{"compound": "Ge2As2Te5", "space_group": "P-3m1", "method": "LDA", "atomic volume [Å^3/atom]": 26}
{"compound": "wurtzite SiGe", "space_group": "P63mc", "system": "-2.25% uniaxial strain along [1-100]", "method": "Tersoff (force field)", "atomic volume [Å^3/atom]": 21}